Computed values

Formula & Space group & Functional & Magnetic moment [μB per atom] \\
\hline
AsCsMn$_4$S$_3$ & P4$_2$/m & HSE06 & 0.00 \\